Computed values

With r2SCAN+rVV10 with HSE06 band edges, we obtain for a platinum vacancy defect in Rb2PtCl6 [No. 225] (in the growth environment that most promotes this defect) a formation energy with Fermi level in mid gap of 5.22 eV. With r2SCAN+rVV10 with HSE06 band edges, we obtain for Al vacancy in wurtzite AlSb [P63mc] a unpaired electrons (charge -1) of 2, a unpaired electrons (charge -2) of 1 and a unpaired electrons (charge -3) of 0.00.